A free-standing 3.13 nm thick (100) film of RhAl (space group Pm-3m) (21 atomic layers, both faces Al-terminated, 300 K, current along [010], by projection on atomic spheres) was studied in r²SCAN (remark: magnetic here, unlike the bulk, perhaps spuriously), where its relative contribution of atomic layer 1 from the top (aluminum) to the ballistic conductance equals 2.8 %, its relative contribution of atomic layer 2 from the top (rhodium) to the ballistic conductance equals 13.5 %, its relative contribution of atomic layer 3 from the top (aluminum) to the ballistic conductance equals 0.7 %, its relative contribution of atomic layer 4 from the top (rhodium) to the ballistic conductance equals 7.9 %, its relative contribution of atomic layer 5 from the top (aluminum) to the ballistic conductance equals 0.6 % and its relative contribution of atomic layer 6 from the top (rhodium) to the ballistic conductance equals 7.8 %.
the gas-phase ion-pair formation e⁻ + GeFBr3 → GeFBr2⁺ + Br⁻ + e⁻ was studied in r2SCAN-D4//ωB97X-D3(BJ) (remark: not checked against measurements), where its 0 K thermochemical limit for the reaction equals 8.43 eV.
the conversion of NH3 and GeH2(SiH3)2 to GeH2(NH2)(SiH3) and SiH4 in an aqueous medium (1 M undissociated species in pure water, implicit solvent only) was studied in ωB97M-V/SMD//B3LYP-D4 (remark: checked against only a few measurements), where its G(products) − G(reactants) at 25 °C equals 24.3 kJ mol⁻¹ and its reaction electronic energy equals 31.9 kJ mol⁻¹.
C on Se's site in free-standing monolayer WSe2 (2H) under 2% biaxial compression was studied in rev-vdW-DF2 (remark: not checked against measurements), where its formation energy when neutral (from graphite and solid Se) equals 2.82 eV.
Within HISS, a threefold-coordinated N with a dangling bond (bonded to two Ga and one Al) near Si3N4/Al0.25Ga0.75N interfaces on polar Al0.25Ga0.75N faces (1.0 Å into the Al0.25Ga0.75N from interface 2, the N face, (000-1), of Al0.25Ga0.75N against Si3N4, total charge 0, reaction: N-H + H′2 → N-H′ + HH′) (remark: one path at one site in one model; an end point may not be fully relaxed; more than one step, with one saddle converged; not checked against measurements) is found to have a barrier for the forward reaction of 1.68 eV.
the reaction NHN* → NH* + N* on Mo/N-terminated β-Mo2N(001) was studied in harmonic transition-state theory on optB88-vdW//rev-vdW-DF2 (remark: the same calculation in rev-vdW-DF2 missed its lab check on barriers), where its log10 of the forward rate coefficient in s⁻¹ at 200 °C equals 3.4, its log10 of the forward rate coefficient in s⁻¹ at 300 °C equals 5.2, its log10 of the forward rate coefficient in s⁻¹ at 400 °C equals 6.4 and its log10(k_rev/s⁻¹) at 300 °C, per site at unit coverages equals -7.9.
The reaction C2H2(g) → C2H2* (addition to dangling bonds; one C atom bonds to each site) at the two atoms of the upper terrace's last dimer (bare Si and bare Si) on H-covered Si(001)-(2×1) with rebonded SB step edges, apart from the reacting sites (cell cross-section 4.73 nm² parallel to the surface) was studied in RPBE//r2SCAN+rVV10 (remark: r2SCAN+rVV10 missed its lab check on barriers), where its forward reaction barrier from the adsorbed state equals -0.05 eV, its ΔE_TS with reactants at infinite separation as reference equals -0.35 eV, its reverse activation energy equals 2.20 eV and its maximum uphill energy along the reaction pathway, from any state to any later one equals 0.00 eV.
Within r2SCAN+rVV10, an O vacancy near the interface of m-HfO2(001) on a-SiO2 (6.0 Å into the amorphous SiO2 from interface 1, total charge 0, reaction: Si-Si + H2 → Si-H + H-Si) (remark: one path at one site in one model; an end point may not be fully relaxed; not checked against measurements) is found to have a reverse activation energy of 2.51 eV.